Computed values

single-silanol-terminated (101) surface of α-cristobalite SiO2 with a hydroxyl density of 4.9 nm⁻², etch step (*O)3Si(SH) + HF(g) + H2O(g) → (*O)2SiF(SH) + *OH + H2O(g) (HF breaking the Si-O back bond, with H2O as the proton's relay), 1.63 nm² surface cell; HSE06-D3(BJ)//r²SCAN+rVV10 with a CCSD(T) cluster correction (remark: r2SCAN+rVV10 missed its lab check on barriers); Ea,rev (from adsorbed products) 0.27 eV